First-principles data

formula & space group & system & theory & smallest direct quasiparticle gap from G0W0 on top of r2SCAN [eV] & minimum direct gap minus fundamental gap from G0W0 on top of r2SCAN [eV] \\
\hline
Ga$_4$SeS$_3$ & R3m & start: r²SCAN & G0W0 from r2SCAN & 2.72 & 0.00 \\
Al$_3$ScO$_3$N$_2$ & P6$_3$mc & - & G0W0 from r2SCAN & 6.73 & 0.41 \\